Computed values

| compound | symmetry | system | theory | remark | specific surface energy [J m⁻²] |
|---|---|---|---|---|---|
| trigonal Tl$_{2}$GeF$_{6}$(11$\bar{2}$0) slab | P$\bar{3}$m1 | 11.6 Å thick film | DFT-r2SCAN | - | 0.24 |
| WPd3 | I4/mmm | (100) surface, 3.8 Å film | WC | doubtful: it includes the strain energy of another functional's geometry | 2.34 |
| tetragonal Ta-Ir compound TaIr$_{8}$(100) slab | I4/mmm | 8.2 Å thick film | BLYP | doubtful: it includes the strain energy of another functional's geometry | 2.39 |
| tetragonal CaRuIrSi$_{2}$ (calcium ruthenium iridium silicide) | I$\bar{4}$m2 | (100)-oriented surface, 6.2 Å thick film | r²SCAN+SOC | - | 2.07 |
| TiRh5Zn2 | I4/mmm | (100) surface, 9.8 Å film | MACE-MPA-0 (machine-learned potential) | - | 2.00 |
| rhombohedral Cr$_{2}$ZnC (chromium zinc carbide) | R$\bar{3}$m | (11$\bar{2}$0)-oriented surface, 5.6 Å thick film | MACE-MPA-0 (machine-learned potential) | - | 2.31 |
| rhombohedral Sr-Cu-Bi compound SrCuBi(11$\bar{2}$0) slab | R3m | 4.6 Å thick film | DFT-r2SCAN | - | 0.58 |
| monoclinic KAuCdS$_{2}$ (potassium gold cadmium sulfide) | P2/c | (010)-oriented surface, 10.7 Å thick film | DFT-HSE06 | - | 0.44 |
| TaIr5 | Cmmm | (010) surface, 17.4 Å film | r²SCAN+rVV10 | doubtful: it includes the strain energy of another functional's geometry | 3.23 |
| tetragonal V-Ru-Fe compound V$_{5}$Ru$_{2}$Fe(100) slab | I4/mmm | 10.3 Å thick film | HISS | doubtful: it includes the strain energy of another functional's geometry | 3.31 |
| tetragonal Sr-Mg-Ag compound SrMgAg(100) slab | P4/nmm | 4.5 Å thick film | PET-OMat-S (machine-learned potential) | - | 0.51 |
| tetragonal BaGa$_{2}$Ge$_{2}$ (barium gallium germanide) | I4/mmm | (100)-oriented surface, 4.5 Å thick film | WC | doubtful: it includes the strain energy of another functional's geometry | 0.70 |
| orthorhombic CoAsS(010) slab | Pmn2$_{1}$ | 18.1 Å thick film | DFT-PBEsol | - | 1.92 |
| tetragonal Hg$_{2}$SiTe$_{4}$(101) slab | I$\bar{4}$2m | 5.6 Å thick film | DFT-HSE06 | - | 0.09 |
| orthorhombic MgHg$_{2}$Te$_{3}$ (magnesium mercury telluride) | Cmc2$_{1}$ | (100)-oriented surface, 13.7 Å thick film | HISS | doubtful: it includes the strain energy of another functional's geometry | 0.13 |
| CoNi3Al3 | Imm2 | (110) surface, 10.5 Å film | BLYP | doubtful: it includes the strain energy of another functional's geometry | 0.81 |